First-principles data

## Sc8P3S4O (R-3m), C substituting for P, 1 in 6
HSE06 hybrid DFT results
density of states within about 0.4 eV of the Fermi level: 0.292 states/eV per atom

## Hf2TaS2Se4 (#156), neutral point defect V_{Ta}, 36-atom supercell
HISS results
density of states within about 0.4 eV of the Fermi level: 0.118 states/eV per atom

## Hf-V-Mo-W compound HfV8Mo2W (#156)
r2SCAN meta-GGA results
density of states within about 0.4 eV of the Fermi level: 0.706 states/eV per atom
energy of mixing from HfV8W3 and HfV8Mo3 in the P3m1 structure: -0.569 meV/atom

## palladium nickel antimonide Pd3NiSb8 (#148)
rev-vdW-DF2 results
density of states within about 0.4 eV of the Fermi level: 0.378 states/eV per atom

## Hf3Zr9Mo3C13F2 (#1), large pair separation
r2SCAN-L results
density of states within about 0.4 eV of the Fermi level: 0.267 states/eV per atom

## CaF2-type nickel disilicide, point defect Ir_{Si}, substituted fraction x = 1/16
SCAN results
density of states within about 0.4 eV of the Fermi level: 0.304 states/eV per atom

## yttrium molybdenum carbide Y3MoC3 (#63), neutral point defect Y_{Mo}, 28-atom supercell
DFT (PBEsol) results
density of states within about 0.4 eV of the Fermi level: 0.410 states/eV per atom

## L12 TiRh3, point defect Re_{Ti}, substituted fraction x = 1/8
HSE06 hybrid DFT results
density of states within about 0.4 eV of the Fermi level: 0.460 states/eV per atom

## Au-In compound Au3In (#221), neutral point defect In_{Au}, 32-atom supercell
r2SCAN+SOC results
remark: doubtful
density of states within about 0.4 eV of the Fermi level: 0.329 states/eV per atom

## beta1-Cu3Al (Fm-3m), W substituting for Cu (next to 4 Al and 4 Cu), 1 in 24
OFR2 results
density of states within about 0.4 eV of the Fermi level: 0.366 states/eV per atom

## La-Ni-Ga compound LaNiGa3 (#107), point defect Y_{La}, substituted fraction x = 1/5
r2SCAN meta-GGA results
density of states within about 0.4 eV of the Fermi level: 0.451 states/eV per atom

## Sr-Pt-Zn compound SrPtZn (#62)
AM05 results
density of states within about 0.4 eV of the Fermi level: 0.357 states/eV per atom

## Cr3C2 (Cmcm), In substituting for Cr (site 1 of 2), 1 in 18
DFT (PBEsol) results
density of states within about 0.4 eV of the Fermi level: 0.733 states/eV per atom

## Ti-Al compound Ti2Al5 (#139)
WC results
density of states within about 0.4 eV of the Fermi level: 0.692 states/eV per atom

## PtCu2Al (P4/mmm)
DFT-LDA results
density of states within about 0.4 eV of the Fermi level: 0.365 states/eV per atom

## HfPd4Te5Se5 (#156), neutral point defect V_{Se} (site 1 of 5), 45-atom supercell
DFT-LDA results
density of states within about 0.4 eV of the Fermi level: 0.450 states/eV per atom

## molybdenum ruthenium iridium oxide MoRuIrO6 (#156), neutral point defect V_{Ru}, 36-atom supercell
DFT (PBEsol) results
density of states within about 0.4 eV of the Fermi level: 0.381 states/eV per atom
spin polarisation near the Fermi level: 5.73 %
net spin moment of the cell: 5.272 μB
largest spin moment on one atom: 1.151 μB

## Ru-Co-Al compound Ru5CoAl6 (#123), neutral point defect V_{Al} (14-fold site), 24-atom supercell
HSE06 hybrid DFT results
density of states within about 0.4 eV of the Fermi level: 0.608 states/eV per atom

## barium platinum boride Ba3Pt7B2 (#12)
vdW-DF2 results
density of states within about 0.4 eV of the Fermi level: 0.283 states/eV per atom

## Ba-Sr-Pd-Pb compound BaSrPd2Pb6 (#38)
DFT (PBEsol) results
density of states within about 0.4 eV of the Fermi level: 0.384 states/eV per atom
shear modulus (Hill average): 12.40 GPa
Young's modulus (Hill average): 34.56 GPa
highest zone-centre vibration of the computed cell: 161.9 cm⁻¹
energy of mixing from SrPdPb3 and BaPdPb3 in the I4mm structure: 0.159 meV/atom
Poisson's ratio (Hill average): 0.394

## Hf5BN4 (I4/m), Se substituting for N, 1 in 12
BLYP results
density of states within about 0.4 eV of the Fermi level: 0.271 states/eV per atom

## Ag-Al compound Ag5Al7 (#6), neutral point defect V_{Ag} (site 3 of 4), 24-atom supercell
r2SCAN meta-GGA results
density of states within about 0.4 eV of the Fermi level: 0.287 states/eV per atom

## Ti-Co-Al compound Ti3Co2Al3 (#189)
DFT-LDA results
density of states within about 0.4 eV of the Fermi level: 0.634 states/eV per atom

## Bi3SbAsSe2 (#2)
r2SCAN meta-GGA results
density of states within about 0.4 eV of the Fermi level: 0.302 states/eV per atom
energy of mixing from Bi3Sb2Se2 and Bi3As2Se2 in the C2/m structure: 7.474 meV/atom

## calcium nickel phosphide Ca2Ni3P4 (#115)
HSE06 hybrid DFT results
density of states within about 0.4 eV of the Fermi level: 0.348 states/eV per atom

## TlTe (C2/c), Zn substituting for Tl, 1 in 16
HSE06 hybrid DFT results
remark: doubtful
density of states within about 0.4 eV of the Fermi level: 0.135 states/eV per atom

## Y-Sc-Pt compound YScPt2 (#225), point defect Nb_{Sc}, substituted fraction x = 1/8
HSE06 hybrid DFT results
density of states within about 0.4 eV of the Fermi level: 0.472 states/eV per atom

## Sr-Ga-Al compound SrGa2Al (#62)
DFT-LDA results
density of states within about 0.4 eV of the Fermi level: 0.337 states/eV per atom

## yttrium palladium rhodium germanide Y2Pd3RhGe4 (#115)
r2SCAN+D3(BJ)-ATM results
density of states within about 0.4 eV of the Fermi level: 0.460 states/eV per atom

## Pt-Pd-Cu compound PtPd4Cu3 (#51), neutral point defect Pd_{Pt}, 32-atom supercell
DFT (PBEsol) results
density of states within about 0.4 eV of the Fermi level: 0.948 states/eV per atom

## ZrTiV3Ir (R3m)
r2SCAN meta-GGA results
density of states within about 0.4 eV of the Fermi level: 0.714 states/eV per atom
shear modulus (Hill average): 77.92 GPa
Young's modulus (Hill average): 206.0 GPa
energy of mixing from Zr2V3Ir and Ti2V3Ir in the R-3m structure: 8.403 meV/atom
Poisson's ratio (Hill average): 0.322
longitudinal speed of sound in a polycrystal: 5.895 km/s

## Mg-Sc-Zr compound Mg3ScZr2 (#12)
HSE06 hybrid DFT results
density of states within about 0.4 eV of the Fermi level: 0.733 states/eV per atom